Calculated properties

Compound	Case	Functional	Remark	Ga 2p core-level binding energy shift relative to the Ga average in the defect-free film [eV]
amorphous ternary oxide containing gallium and zinc in a mole ratio of 5 to 1	Ga atom (with a share of the trapped electrons; neighbours O at 1.95, 1.97, 2.09 and 2.24 Å; nearest metal Zn at 2.34 Å; 3.68 Å from the defect) at interstitial H (charge -1; as a hydroxyl; nearest metals Zn at 2.5 Å, Ga at 2.5 Å, Zn at 2.6 Å, Ga at 2.8 Å and Ga at 3.0 Å)	HSE06 ΔSCF on r2SCAN geometries	not checked against measurements; a learned potential made the glass; metals trap two of the electrons; without the cell's charged background, about 0.2 eV higher per unit of positive charge	-1.19